DFT results

1. BaAu2SiSe4 (No. 23), (001) facet, d_slab = 4.1 Å: TM (remark: doubtful: it includes the strain energy of another functional's geometry) surface energy per unit area 0.41 J m⁻²
2. Au2Ag2SnBi (No. 107), (100) facet, d_slab = 8.3 Å: r2SCAN surface energy per unit area 0.72 J m⁻²
3. Nb2In5 (P4/mbm), (100) surface, 15.0 Å film: PBEsol surface energy per unit area 1.48 J m⁻²
4. WSi2C3 (No. 44), (010) facet, d_slab = 19.1 Å: HISS (remark: doubtful: it includes the strain energy of another functional's geometry) surface energy per unit area 1.31 J m⁻²